Formula	System	Functional	Remark	Surface reaction barrier from the adsorbed reactant, E$_{act}$ [eV]	E$_{TS}$ − E(separated reactants) [eV]	Activation energy for the back reaction [eV]
otherwise H-passivated Si(001)-2×1 surface	reaction NH3(g) → NH2* + H* (dissociative adsorption) at the two atoms of one dimer (bare Si and bare Si), lateral cell area of 2.36 nm²	HSE06-D3(BJ)//r2SCAN+rVV10 with a CCSD(T) cluster correction	r2SCAN+rVV10 missed its lab check on barriers	0.99	-0.36	2.02